Simulation summary

At the r2SCAN+U+rVV10 level, TaCuCOF6 in P2_13, #198 shows a magnetic moment of 0.00 μB per atom.